DFT results

| compound | symmetry | functional | electrons per atom (filled shells, Pd 4d) | band centre from the Fermi level (filled shells, Pd 4d) [eV] | electrons per atom (filled shells, Bi 6s) | band centre from the Fermi level (filled shells, Bi 6s) [eV] | electrons per atom (filled shells, Bi 6p) | band centre from the Fermi level (filled shells, Bi 6p) [eV] |
|---|---|---|---|---|---|---|---|---|
| BiPd5Mg | P4/mmm | r2SCAN | 9.4 | -2.54 | 1.7 | -11.35 | 3.1 | -3.49 |